Q: What does r2SCAN give for a (1 1 0)-oriented BaSr3Cu2 surface (space group C2/m, #12) (8.3 Å thick film)?
A: The surface formation energy is 0.52 J/m^2.

Task: estimate the PBEsol result for a (0001)-oriented NbMo3 surface (space group R-3m, #166) (5.5 Å thick film).
Answer: surface formation energy 3.32 J/m^2

Q: What does HSE06 give for a (1 1 0)-oriented MgZr3Co2 surface (space group P4/mmm, #123) (6.5 Å thick film) (remark: doubtful: it includes the strain energy of another functional's geometry)?
A: The surface formation energy is 1.62 J/m^2.

Q: What does PBEsol give for the (001) surface of eta-AuSn4 (space group Ccce) (13.0 Å film)?
A: The surface formation energy is 0.61 J/m^2.